Calculated properties

GGA-PBEsol predicts that a neutral Ru vacancy defect (Vac_Ru) in MoRu3 in P6_3/mmc, No. 194 (24-atom supercell, Mo-rich conditions) (remark: doubtful: it includes the strain energy of another functional's geometry) has a defect formation energy of 2.95 eV.

LDA predicts that In3Al2N5 in Cm (remark: doubtful: it includes the strain energy of another functional's geometry) has an E_f of -0.73 eV per atom.